{"formula": "aqueous deprotonation reaction [SnCl(H₂O)₃]⁺ → [SnCl(OH)(H₂O)₂] + H⁺", "xc": "r²SCAN-D4/SMD//B3LYP-D4 with 12 explicit outer waters", "remark": "the same calculation in ωB97M-V/SMD missed its lab check; the method's mean absolute error on like measurements is 2.6 log units", "pKa at 25 °C": 1.4}
{"formula": "gas-phase dissociative electron attachment e⁻ + BCl2(OtBu) → BCl(OtBu)⁻ (as loosely held pieces) + Cl", "xc": "ωB97M-V//ωB97X-D3(BJ)", "remark": "not checked against measurements", "thermochemical threshold energy at 0 K [eV]": 3.75}
{"formula": "reaction RhO(Cp)* → RhO* + (Cp)* on Rh(111)", "xc": "harmonic transition-state theory on r²SCAN+rVV10//rev-vdW-DF2", "remark": "the same calculation in rev-vdW-DF2 missed its lab check on barriers; DFT didn't follow the whole path; the slab's lower magnetic state isn't used", "log10 of the forward rate constant in s⁻¹ (200 °C)": 3.4, "log10 of the forward rate constant in s⁻¹ (300 °C)": 5.0, "log10 of the forward rate constant in s⁻¹ (400 °C)": 6.1, "log10 of the backward rate constant in s⁻¹ (300 °C, per site at unit coverages)": 5.5}
{"formula": "hafnon (hafnium silicate)", "case": "V_O-V_O pair, charge -3, spin 1/2, about C1 symmetry, nucleus: Hf with 6 O at 2.11 to 2.68 Å and 1 Hf at 3.06 Å, 3.06 Å from the atom with the most spin", "xc": "HSE06", "remark": "hardly checked against measurements for such a metal; the orbital term is left out, and may be large; the isotropic part lacks core polarization", "principal ¹⁷⁷Hf hyperfine value (smallest in size) [MHz]": 89.9, "principal ¹⁷⁷Hf hyperfine value (middle in size) [MHz]": 93.0, "principal ¹⁷⁷Hf hyperfine value (largest in size) [MHz]": 117}
{"formula": "a free-standing (110) film of 5 cation layers cut from polar orthorhombic (Pca21) Hf0.5Zr0.5O2", "case": "polar axis c, Hf and Zr in alternate planes, bare", "xc": "r²SCAN+rVV10", "remark": "not checked against measurements", "mean bond length in cation layer 1 (counted from the face with the higher vacuum level) [Å]": 2.016, "mean bond length in cation layer 2 (counted from the face with the higher vacuum level) [Å]": 2.135, "mean bond length in cation layer 3 (counted from the face with the higher vacuum level) [Å]": 2.135, "mean bond length in cation layer 4 (counted from the face with the higher vacuum level) [Å]": 2.132, "mean bond length in cation layer 5 (counted from the face with the higher vacuum level) [Å]": 2.069}
{"formula": "a-InGaZnO₄ model prepared by cooling at 3 K/ps", "case": "In atom (neighbours O at 2.13, 2.16, 2.16, 2.17, 2.25 and 2.27 Å; nearest metal Zn at 3.00 Å; 2.47 Å from the defect) at interstitial H (charge +1; as a hydroxyl; nearest metals Zn at 2.3 Å, Ga at 2.4 Å, In at 2.5 Å, In at 2.8 Å and Zn at 3.0 Å)", "xc": "r²SCAN", "remark": "such values missed their lab check, which had only other elements; a learned potential made the glass; includes a lasting rearrangement of the glass", "quadrupole coupling C_Q of ¹¹⁵In [MHz]": -139, "field-gradient asymmetry η": 0.52}
{"formula": "Mo(110), with half a layer of O in threefold hollows (2×1)", "case": "surface Mo atom (bonded to O and 10 Mo, and to Cl of the adsorbate; 1.1 Å below the adsorbate-free surface's top heavy atom) beside reacted HCl (split into Cl (on Mo) and H (on Mo)), coverage 0.89 per nm²", "xc": "r²SCAN on r²SCAN+rVV10 geometries", "remark": "other products may be lower", "Bader charge of Mo (ground state) [e]": 0.48, "Bader charge of Mo (with the core hole, counting its charge) [e]": 0.04}
{"formula": "clean Ru(0001)", "case": "tetrakis(dimethylamido)hafnium adsorbed on a full inhibitor layer of (dimethylamino)trimethylsilane (bound by SiMe3(NMe2) → SiC5H14N* + ½ H2; 1.9 per nm²), less one molecule per cell,, slab cell with a surface area of 1.57 nm²", "xc": "transition-state theory on optB88-vdW//r²SCAN+rVV10", "remark": "not checked against measurements; with estimated vibrations", "Arrhenius activation energy of molecular desorption (250 °C) [eV]": 2.01, "log10 of the rate constant of molecular desorption in s⁻¹ (150 °C)": -0.4, "log10 of the rate constant of molecular desorption in s⁻¹ (250 °C)": 4.2, "log10 of the rate constant of molecular desorption in s⁻¹ (350 °C)": 7.3}